When Sc6ZnSe5 [C2/m] is calculated with DFT-r2SCAN, the L* (CIELAB colour) is 68, the color coordinate a* is 4, the b* value is 11 and the C* is 12.
We ran r2SCAN+rVV10 on ZnY6Te3Se2 [C2/m] and found that its L* (CIELAB colour) is 61, its color coordinate a* is 2, its b* value is 6 and its C* is 7.
We ran DFT-r2SCAN on Sn2PtCa8 [C2/m] and found that its L* (CIELAB colour) is 76, its color coordinate a* is 0.00, its b* value is 2 and its C* is 2.
We ran DFT-r2SCAN on AlPt6Rh [P4/mmm] and found that its L* (CIELAB colour) is 86, its color coordinate a* is -1, its b* value is 3 and its C* is 3.
When Sc2ZrSi2 [P4/mbm] is calculated with DFT-r2SCAN, the L* (CIELAB colour) is 72, the color coordinate a* is -1, the b* value is 1 and the C* is 1.
We ran DFT-r2SCAN on AlCrIr2 [P4/mmm] and found that its L* (CIELAB colour) is 78, its color coordinate a* is 4, its b* value is -4 and its C* is 5.
When La2Ni3CuGa4 [P-4m2] is calculated with DFT-r2SCAN, the L* (CIELAB colour) is 78, the color coordinate a* is 5, the b* value is 6 and the C* is 7.
When GaIn2Ni7As2 [C2/m] is calculated with DFT-r2SCAN, the L* (CIELAB colour) is 82, the color coordinate a* is 0.00, the b* value is 7 and the C* is 7.
We ran DFT-r2SCAN on CeMnH5 [Cmcm] and found that its L* (CIELAB colour) is 56, its color coordinate a* is -3, its b* value is -3 and its C* is 5.
We ran DFT-r2SCAN on ZnWNbTi [P4mm] and found that its L* (CIELAB colour) is 79, its color coordinate a* is 2, its b* value is 1 and its C* is 2.
We ran DFT-r2SCAN on IrNi3La2Sb4 [P-4m2] and found that its L* (CIELAB colour) is 75, its color coordinate a* is 0.00, its b* value is 5 and its C* is 5.
We ran DFT-r2SCAN on HfS [P63/mmc] and found that its L* (CIELAB colour) is 76, its color coordinate a* is 2, its b* value is 3 and its C* is 4.
We ran DFT-r2SCAN on GaFeTa [Imma] and found that its L* (CIELAB colour) is 77, its color coordinate a* is 2, its b* value is 3 and its C* is 3.
When Hf5ZnSb3 [P63/mcm] is calculated with DFT-r2SCAN, the L* (CIELAB colour) is 78, the color coordinate a* is 1, the b* value is 6 and the C* is 6.
We ran DFT-r2SCAN on ordered CuGa0.5Al0.5 [Pmmn] and found that its L* (CIELAB colour) is 88, its color coordinate a* is -1, its b* value is -2 and its C* is 2.
When Zr4ON [C2/c] is calculated with DFT-r2SCAN, the L* (CIELAB colour) is 78, the color coordinate a* is 0.00, the b* value is 2 and the C* is 2.
We ran DFT-r2SCAN on CsCl-type RhIn [Pm-3m] and found that its L* (CIELAB colour) is 74, its color coordinate a* is 3, its b* value is 5 and its C* is 6.
When Co5Ti [Cmmm] is calculated with DFT-r2SCAN, the L* (CIELAB colour) is 81, the color coordinate a* is 0.00, the b* value is -2 and the C* is 3.
When PaRbPo3 [P63/mmc] is calculated with r2SCAN+rVV10, the L* (CIELAB colour) is 60, the color coordinate a* is 6, the b* value is 1 and the C* is 6.
We ran r2SCAN+rVV10 on La8As3NTe4 [R-3m] and found that its L* (CIELAB colour) is 59, its color coordinate a* is -5, its b* value is -1 and its C* is 5.
When Ti9C2O4 [P-3c1] is calculated with DFT-r2SCAN, the L* (CIELAB colour) is 76, the color coordinate a* is 2, the b* value is 0.00 and the C* is 2.
When Pt7Ti3 [C2/m] is calculated with DFT-r2SCAN, the L* (CIELAB colour) is 81, the color coordinate a* is -1, the b* value is -1 and the C* is 1.
When TiCo3H [Pm-3m] is calculated with DFT-r2SCAN, the L* (CIELAB colour) is 86, the color coordinate a* is -4, the b* value is 2 and the C* is 5.
We ran DFT-r2SCAN on Nb3Mo2Ru [P4/mmm] and found that its L* (CIELAB colour) is 84, its color coordinate a* is -2, its b* value is 6 and its C* is 6.
When AlIr2MgLa2 [Ibam] is calculated with DFT-r2SCAN, the L* (CIELAB colour) is 76, the color coordinate a* is 3, the b* value is -4 and the C* is 5.
When WV3 [Immm] is calculated with DFT-r2SCAN, the L* (CIELAB colour) is 79, the color coordinate a* is 0.00, the b* value is 2 and the C* is 2.
When SnMgCa2 [Fm-3m] is calculated with DFT-r2SCAN, the L* (CIELAB colour) is 79, the color coordinate a* is -5, the b* value is -9 and the C* is 10.
When ZrSi2-type LuGe2 is calculated with DFT-r2SCAN, the L* (CIELAB colour) is 78, the color coordinate a* is 4, the b* value is 4 and the C* is 6.
When Zn5Ag6Sc [Cmmm] is calculated with DFT-r2SCAN, the L* (CIELAB colour) is 87, the color coordinate a* is 1, the b* value is 2 and the C* is 2.
When Au2MgSrGe2 [P-3m1] is calculated with DFT-r2SCAN, the L* (CIELAB colour) is 71, the color coordinate a* is 9, the b* value is 4 and the C* is 9.
When Ag5NaBr8 [I-4] is calculated with r2SCAN+rVV10, the L* (CIELAB colour) is 31, the color coordinate a* is -7, the b* value is -6 and the C* is 9.
We ran DFT-r2SCAN on ZnIr4Sc3 [R-3m] and found that its L* (CIELAB colour) is 77, its color coordinate a* is 1, its b* value is 14 and its C* is 14.